{"compound": "amorphous multicomponent oxide with In, Ga and Zn cations in a mole ratio of 2:1:2", "system": "O atom (bonded to 3 In and 1 Zn; 3.47 Å from the defect) at an O vacancy (charge 0; the missing O was bonded to 1 Ga and 3 Zn; nearest metals Zn at 1.2 Å, Ga at 1.9 Å, Zn at 2.3 Å, Zn at 2.6 Å and Zn at 3.6 Å)", "method": "r2SCAN", "remark": "such values missed their lab check; a learned potential made the glass", "quadrupole coupling C_Q of ¹⁷O [MHz]": -1.99, "field-gradient asymmetry η": 0.61}
{"compound": "zinc-blende Ge0.5Si0.5", "space_group": "F-43m, #216", "system": "Cr_Ge defect, ordered model, charge -1, 3 unpaired electrons", "method": "HSE06", "remark": "rough, as its electronic state depends on the k-points; rough, as an atom is too loosely held to be harmonic", "on-site force constant of Cr (softest direction) [eV/Å²]": 9.1, "on-site force constant of Cr (intermediate direction) [eV/Å²]": 9.1, "on-site force constant of Cr (stiffest direction) [eV/Å²]": 12.8}
{"compound": "elementary step Si2H6_ad → 2 SiH3_ad on Rh(211) with a Cl precoverage of 5.6 × 10¹⁴ atoms/cm²", "system": "1.07 nm² cell", "method": "harmonic transition-state theory on r²SCAN+rVV10//rev-vdW-DF2", "remark": "the same calculation in rev-vdW-DF2 missed its lab check on clean surfaces' barriers; an adsorbed state may be short-lived; only a state on top of the layer, and a chemisorbed one may have been missed; it may split as it lands; the path may rise further; only an estimate, as no saddle converged; the slab's lower magnetic state isn't used", "log10 of the forward rate constant in s⁻¹ (200 °C)": 12.7, "log10 of the forward rate constant in s⁻¹ (300 °C)": 12.4, "log10 of the forward rate constant in s⁻¹ (400 °C)": 12.1}
{"compound": "Hf1 O2", "space_group": "Pca21, #29", "system": "Mg_Hf–Si_Hf complex, charge -3, spin 1/2, about C1 symmetry, nucleus: Hf with 7 O at 2.08 to 2.21 Å, 3.3 Å from the atom with the most spin", "method": "r²SCAN on HSE06 geometries", "remark": "the electron may be partly the host's own; the isotropic part lacks core polarization", "isotropic ¹⁷⁷Hf hyperfine coupling a [MHz]": 8.15, "axial ¹⁷⁷Hf hyperfine coupling b (A∥ = a + 2b) [MHz]": 0.61}
{"compound": "Ni thermal ALD on the Ni(111) surface with Ni(acac)2 as the precursor and H2O2 as the co-reactant", "system": "doses: 10 Pa for 2 s then 100 Pa for 10 s, with 5 s purges, acac: acetylacetonate", "method": "a mean-field microkinetic model on r²SCAN+rVV10//rev-vdW-DF2 (worse than guessing on published processes)", "remark": "this model missed its lab check; the model has no sink for the precursor's carbon, so any that stays limits growth; no growth of Ni, with solid C favoured; that may be false, as this functional puts deposition too far uphill", "net Ni growth per cycle (100 °C) [atoms/nm²]": 0.00}
{"compound": "clean Co(0001)", "system": "band of the bend of CH bonded to two C (the 3rd highest in wavenumber of 3 such; one mode per cell) at the reacting site after the step aniline → NHPh* + H* (aniline dissociates at a bond to H), 0.8 nm² cell", "method": "r²SCAN+rVV10", "remark": "the product may have lower forms", "share of the named motion in the band [%]": 77}
{"compound": "reaction TiCpCl3* → TiCl3* + (Cp)* on Si-terminated C54-TiSi2(111) precovered with 7.3 CH3 per nm²", "system": "1.36 nm² cell", "method": "harmonic transition-state theory on optB88-vdW//rev-vdW-DF2", "remark": "the same calculation in rev-vdW-DF2 missed its lab check on clean surfaces' barriers; the surface itself rearranges; counts from the reactant's rearranged layer; the top may be too high, as its layer is in a higher form than the reactant's; may include a further rebuilding of the surface; only an estimate, as no saddle converged; may be too fast, as any rise to the separated fragments isn't counted", "log10 of the reaction probability per collision from the gas (300 °C, if the layer doesn't block it)": -22.3}
{"compound": "4H-SiC", "system": "Mg_Si–O_i complex, 4H polytype, charge +1, spin 1/2, on the quasi-cubic site of Si, about C1 symmetry, nucleus: Si with 4 C at 1.86 to 1.90 Å, 1.87 Å from the atom with the most spin", "method": "PBEsol on HSE06 geometries", "remark": "the isotropic part lacks core polarization", "isotropic ²⁹Si hyperfine coupling a [MHz]": 15.8, "axial ²⁹Si hyperfine coupling b (A∥ = a + 2b) [MHz]": 0.17}
{"compound": "gas-phase TS for protolytic formation of SiF3N(CH3)2 from SiHF2N(CH3)2 and HF with release of H2", "system": "singlet path", "method": "ωB97X-D3(BJ)", "Si-H distance (breaking bond) [Å]": 1.66, "Si-H Mayer bond order (breaking bond)": 0.52, "H-F distance (breaking bond) [Å]": 1.18, "H-F Mayer bond order (breaking bond)": 0.38, "Si-F distance (forming bond) [Å]": 1.94, "Si-F Mayer bond order (forming bond)": 0.55}
{"compound": "zircon-type ZrSiO4", "system": "H_i defect, net spin 0 μB at charge +1 and 1 μB at charge 0", "method": "r2SCAN", "remark": "one charge is never the lowest (negative U); such energies were too low in their lab check", "vertical photoionization energy (electron release from charge 0) [eV]": 0.83, "vertical emission energy if radiative (hole capture at charge 0) [eV]": 4.41}
{"compound": "gaseous NMe2", "system": "name: dimethylaminyl radical", "method": "r²SCAN-D4//ωB97X-D3(BJ)", "remark": "not checked against measurements", "adiabatic ionization energy (the cation is rearranged) [eV]": 5.99}
{"compound": "bare monoclinic ZrO2(-111)", "system": "Br atom (bonded to 2 Zr of the surface) of reacted Br2 (split into Br (on Zr) and Br (on O and Zr)), coverage 0.75 per nm²", "method": "PBEsol ΔSCF on r²SCAN+rVV10 geometries", "remark": "its lab check passed, but had no case like this; other products may be lower", "core-level Br 3d5/2 binding energy (from the vacuum level of the adsorbate-free surface, calibrated to one measured line) [eV]": 73.58}
{"compound": "polar orthorhombic (space group No. 29) Hf0.5Zr0.5O2 co-substituted with La (6.25% of cation sites) and Gd (6.25% of cation sites) plus compensating O-site vacancies (3.12% of O sites)", "system": "stress-free, one quasi-random Hf14Zr14La2Gd2O62 cell", "method": "r2SCAN", "remark": "not checked against measurements", "Hill bulk modulus [GPa]": 194, "Hill shear modulus [GPa]": 86}
{"compound": "the aqueous cleavage of the Si-N bond of Si(NH2)3-N(CH3)SiH3 (a cluster model of SiCN) by H3PO4", "system": "3 further explicit waters, etchant at 1 mol/L, associative path", "method": "r²SCAN-D4/SMD//B3LYP-D4", "remark": "this method missed its lab check; probably overstates the barrier, as another protonated group would leave first; ωB97M-V's Si-N barriers are far below those from measured etch rates", "Gibbs energy barrier at 25 °C (largest rise from the reactants or any minimum reached first, even off the path) [kJ/mol]": 43.4, "log10 of the Eyring rate per bond in s⁻¹ (25 °C, 1 mol/L of etchant)": 5.2}
{"compound": "orthorhombic Hf0.5Zr0.5O2(100) film on an amorphous SiO2 substrate", "system": "Si atom (bonded to 3 O at 1.74 to 1.93 Å; 3.2 Å from the defect's centre; 1.1 Å into the amorphous SiO2 from the interface) at an O vacancy with 2 La in place of Hf and Zr beside it (charge -2; 0.8 Å into the orthorhombic Hf0.5Zr0.5O2 from the interface) in a stack", "method": "PBEsol ΔSCF on HSE06 geometries", "remark": "atoms' shifts narrowly missed their lab check; one small model of the interface; the alloy is an ordered stand-in; the frozen core made Si's shifts 12% too large in test molecules", "core-level Si 2p binding-energy shift (relative to the same atom without the defect) [eV]": -2.06, "initial-state part of the Si 2p shift (relative to the same atom without the defect) [eV]": -1.80, "final-state (screening) part of the Si 2p shift (relative to the same atom without the defect) [eV]": -0.26}
{"compound": "beta-Ga2O3", "space_group": "C2/m, #12", "system": "Na_Ga defect, on the Ga site with 6 O neighbours at a mean 2.00 Å, net spin 0 μB at charge 0 and 1 μB at charge -1", "method": "DD-r²SCAN", "remark": "a lower electronic state was found; one vibration describes it poorly; the host also self-traps holes; such barriers missed their lab check, and real ones can be far lower", "classical capture barrier from the configuration-coordinate curves (hole capture at charge -1) [eV]": 0.65}
{"compound": "monoclinic (P21/c) HfO2 with Y on 3.12% of cation sites and F on 1.56% of anion sites", "system": "stress-free, one quasi-random Hf31YO63F cell", "method": "HSE06", "remark": "not checked against measurements", "shortest edge of the pseudocubic cell [Å]": 5.140, "middle edge of the pseudocubic cell [Å]": 5.180, "longest edge of the pseudocubic cell [Å]": 5.312}
{"compound": "SiO2/Si0.75Ge0.25(001) stack (unstrained substrate)", "system": "O atom (bonded to 2 Si at 1.61 to 1.69 Å with an angle of 116°; 3.0 Å from the defect's centre; 0.4 Å into the amorphous SiO2 from the interface) at a Ge dangling bond (backed by two Si and one Ge) (charge -1; 1.0 Å into the Si0.75Ge0.25 from the interface) in a stack", "method": "r²SCAN ΔSCF on HSE06 geometries", "remark": "atoms' shifts narrowly missed their lab check; one small model of the interface; the alloy is an ordered stand-in", "core-level O 1s binding-energy shift (relative to the same atom without the defect) [eV]": -0.59}
{"compound": "clean Ge(001)-(2×1)", "system": "neutral Ga atom on Ge's site, 1.28 nm² cell", "method": "r²SCAN+rVV10", "remark": "this method missed its lab check", "segregation energy from the ninth atomic layer to the second atomic layer (negative if favourable) [eV]": 0.05}
{"compound": "single Sn adatom at an A step (with a square microfacet) of Ag(111)", "method": "transition-state theory on PBEsol with r²SCAN+rVV10's prefactor", "remark": "the same calculation in r2SCAN+rVV10 missed its lab check on barriers; the prefactor is assumed, and may be tenfold off; only a scale, as the barrier is under 3 kT", "rate per path of descending the step by exchange (25 °C) [s⁻¹]": 1.5e+11, "rate per path of descending the step by exchange (100 °C) [s⁻¹]": 2.4e+11, "rate per path of descending the step by exchange (250 °C) [s⁻¹]": 4e+11, "rate per path of descending the step by exchange (400 °C) [s⁻¹]": 5.3e+11}
{"compound": "BCl3 on the unhydrogenated diamond(100) (2×1) surface with symmetric C–C dimers", "system": "coverage 0.99 per nm², reacted: split into BCl2 (on C) and Cl (on C), 1 B-Cl bond opened", "method": "rev-vdW-DF2//r²SCAN+rVV10", "remark": "the same calculation in r2SCAN+rVV10 missed its lab check; other products may be lower", "reactive adsorption energy from the gas (negative if exothermic) [eV]": -2.63}
{"compound": "lone Sn adatom on pristine Si(100) (asymmetric dimers, p(2×2) periodicity)", "method": "transition-state theory on PBEsol with r²SCAN+rVV10's prefactor", "remark": "the same calculation in r2SCAN+rVV10 missed its lab check on barriers; assumes that the spin changes freely along the path", "rate per path of hopping in the easiest direction (25 °C) [s⁻¹]": 7300, "rate per path of hopping in the easiest direction (100 °C) [s⁻¹]": 380000, "rate per path of hopping in the easiest direction (250 °C) [s⁻¹]": 3.4e+07, "rate per path of hopping in the easiest direction (400 °C) [s⁻¹]": 4e+08}
{"compound": "Ru", "space_group": "Fm-3m", "system": "in tension along [221], other stresses relaxed", "method": "r2SCAN", "remark": "not checked against measurements; in r2SCAN an instability sets in before the peak", "engineering tensile strain at the peak stress [%]": 15}
{"compound": "α-Al2O3", "system": "F_O–H_i complex, net spin 0 μB at charge +2 and 1 μB at charge +1, in a metastable form at charge +2", "method": "DD-r²SCAN", "remark": "one charge is never the lowest (negative U); the pair isn't bound at some charges; such values missed their lab check", "relaxation energy (charge +2, from the geometry of charge +1) [eV]": 4.90}
{"compound": "gas-phase dissociative electron attachment e⁻ + BMe2(CH2SiMe3) → BMe(CH2SiMe3) + CH3⁻", "method": "PBE0-D3(BJ)//ωB97X-D3(BJ)", "remark": "not checked against measurements", "thermochemical threshold energy at 0 K [eV]": 4.34}
{"compound": "β-YF3", "system": "Br_F defect, on the 4c site with 3 Y + 8 F neighbours at a mean 2.63 Å, in the growth that favours it most, with chemical potentials relative to the elements of -2.82 eV for Br and -5.93 eV for F", "method": "r²SCAN with HSE06 band edges", "remark": "not checked against measurements", "formation energy with Fermi level at valence band top (charge +2) [eV]": -2.63, "formation energy with Fermi level at valence band top (charge +1) [eV]": -0.47, "formation energy with Fermi level at valence band top (charge 0) [eV]": 2.21, "formation energy with Fermi level at valence band top (charge -1) [eV]": 11.67, "formation energy with Fermi level at valence band top (charge -2) [eV]": 21.10, "formation energy with Fermi level at valence band top (charge -3) [eV]": 30.49}
{"compound": "hydrogen interstitial near the heterointerface of an amorphous La2O3 film on amorphous SiO2", "system": "4.0 Å into the amorphous La2O3 from interface 1, bonded to 1 O at charge +2, bonded to 2 La at charge -1", "method": "r2SCAN", "remark": "one site in one model; its depth differs with its charge; the same calculation in HSE06 missed its lab check", "transition level above valence band of amorphous La2O3 (+1/-1) [eV]": 2.46}
{"compound": "gaseous SiH(OEt)3", "system": "name: triethoxysilane", "method": "binary-encounter-Bethe (BEB) theory on G0W0 levels//ωB97X-D3(BJ)", "remark": "not checked against measurements", "electron-impact ionization rate coefficient (Maxwellian electrons, kT = 2 eV) [m³/s]": 3.5e-16, "electron-impact ionization rate coefficient (Maxwellian electrons, kT = 3 eV) [m³/s]": 3.5e-15, "electron-impact ionization rate coefficient (Maxwellian electrons, kT = 5 eV) [m³/s]": 2.7e-14, "electron-impact ionization rate coefficient (Maxwellian electrons, kT = 10 eV) [m³/s]": 1.6e-13}
{"compound": "ordered Hf0.5Zr0.5O2", "space_group": "Pc, #7", "system": "Ga_Hf–N_O complex, polar orthorhombic phase, Hf and Zr in alternate (001) planes, charge -1, spin 1/2, on the O site with 2 Hf and 1 Zr at a mean 2.11 Å, about C1 symmetry", "method": "HSE06", "remark": "this charge is never the stable one", "net spin on all the Ga atoms [electrons]": -0.01, "net spin on all the Hf atoms [electrons]": -0.01, "net spin on all the N atoms [electrons]": 0.88, "net spin on all the O atoms [electrons]": 0.14, "net spin on all the Zr atoms [electrons]": -0.01}
{"compound": "VSi2", "space_group": "P6222", "system": "free-standing 0.61 nm diameter [0001] nanowire, 15 atoms per repeat, as V5Si10", "method": "r2SCAN", "remark": "this method missed its lab check on elements' work functions; partly reconstructed from the ideal cut; magnetic here, unlike the bulk, perhaps spuriously", "work function [eV]": 4.84}
{"compound": "gaseous TiCl3(OAc)", "system": "name: (acetato)trichlorotitanium", "method": "binary-encounter-Bethe (BEB) theory on G0W0 levels//ωB97X-D3(BJ)", "remark": "not checked against measurements", "total electron-impact ionization cross section at 100 eV [Å²]": 20.4, "total electron-impact ionization cross section at 200 eV [Å²]": 16.5, "total electron-impact ionization cross section at 500 eV [Å²]": 9.79, "total electron-impact ionization cross section at 1000 eV [Å²]": 5.96}
{"compound": "YAG (Y3Al5O12)", "system": "Co_i defect", "method": "DD-RSH-CAM", "remark": "this charge state isn't settled", "distance from the Co atom to its nearest neighbour, O (charge +5) [Å]": 1.94, "distance from the Co atom to its nearest neighbour, O (charge +4) [Å]": 1.76, "distance from the Co atom to its nearest neighbour, O (charge +3) [Å]": 1.73, "distance from the Co atom to its nearest neighbour, O (charge +2) [Å]": 1.87, "distance from the Co atom to its nearest neighbour, O (charge +1) [Å]": 1.86, "distance from the Co atom to its nearest neighbour, O (charge 0) [Å]": 1.90}